First-principles data

Formula; Case; Functional; Remark; C 1s BE (vs. E_vac of the adsorbate-free surface, one-point calibration to experiment) [eV]
α-cristobalite SiO2(101) with 4.9 Q³ silanols/nm²; "C atom (in a molecule with no bond to the surface; bonded to 3 H and N; one of 10 alike) of intact adsorbed Ta(NMe2)5, surface coverage 0.61 nm⁻²"; r2SCAN ΔSCF on r2SCAN+rVV10 geometries; "its lab check passed, but had no case like this; at best metastable, as a reacted form is lower"; 290.52